1. tetragonal InAsS4 (I-4, tetragonal), V_S: DD-RSH-CAM transition level above valence band (+2/+1) 0.88 eV, transition level below conduction band (+2/+1) 2.69 eV, transition level above valence band (+1/0) 1.02 eV, transition level below conduction band (+1/0) 2.55 eV, transition level above valence band (0/-1) 2.69 eV, transition level below conduction band (0/-1) 0.88 eV
2. (301)-oriented tetragonal Ni4Co5 surface (I4/mmm, tetragonal), top layer Ni4Co5, then Ni4Co5: DFT-r2SCAN outer atoms move out from slab middle (Ni) 0.00 Å, outer atoms move out from slab middle (Co) -0.06 Å